Computed values

[r²SCAN] YHF in F-43m, at 12 GPa: volume = 11.8 Å3/atom